Simulation summary

We ran r2SCAN+rVV10 on ScTe5 (Cm) and found that its basal spacing of the crystal is 8.51 Å and its d_min (interlayer, atom to atom) is 3.75 Å. When the (100) surface of CaCu4P2 (P42/mnm) (ending in P over Cu) is calculated with r²SCAN, the Δz of surface P (positive away from the slab center) is -0.07 Å. When Al on Hf's site next to Zr on Hf's site in monoclinic HfO2 (P21/c) is calculated with HSE06, the binding energy E_b for (Al_{Hf}-Zr_{Hf})^{×} from Al_{Hf}^{×} + Zr_{Hf}^{×} (positive = bound) is 0.01 eV and the binding energy E_b for (Al_{Hf}-Zr_{Hf})′ from Al_{Hf}′ + Zr_{Hf}^{×} (positive = bound) is 0.03 eV. We ran r2SCAN+rVV10 with HSE06 band edges on a chromium-on-gallium substitution (Cr_{Ga}) in cubic Ga3AlSb4 (#215) and found that its zero-phonon line (ZPL) for electron capture at q = 0 is 0.73 eV, its Franck–Condon shift for electron capture at charge 0 is 0.11 eV, its mean phonon energy ħω for electron capture at q = 0 is 18 meV, its lower-bound Huang-Rhys factor for capture of an electron by the defect with charge 0 is 6.1, its classical electron capture barrier ΔE_b (initial charge 0) is 0.89 eV and its luminescence band maximum for radiative capture of an electron by the defect with charge 0 is 0.62 eV. We ran HSE06 on a copper-on-zinc substitution (Cu_{Zn}) in 6H-ZnS (site 2b at 1/3 2/3 0.83) and found that its emission FWHM at 300 K for electron capture in charge state 0 is 0.30 eV. When antisite copper on the yttrium sublattice (Cu_{Y}) in cubic Y3Cu3Sb4 (#220) is calculated with HSE06 (remark: further charges may be stable), the trap level E_t − E_v (0/-) is 0.01 eV, the trap depth E_c − E_t (0/-) is 0.61 eV, the trap level E_t − E_v (-/2-) is 0.05 eV and the trap depth E_c − E_t (-/2-) is 0.57 eV. When the oxygen self-interstitial (O_{i}) in monoclinic Ca4Nb2O9 (#14) (in the growth that favours it most) is calculated with r2SCAN with HSE06 band edges (remark: further charges may be stable), the ΔE_f(q = 0) with the Fermi energy at the VBM is 2.05 eV, the ΔE_f(q = -1) with the Fermi energy at the VBM is 4.93 eV and the ΔE_f(q = -2) with the Fermi energy at the VBM is 7.42 eV. We ran HSE06 on a substitutionally disordered alloy of ZnSiP0.75As1.25 (#122) and found that its calculated VBM–CBM gap is 1.76 eV.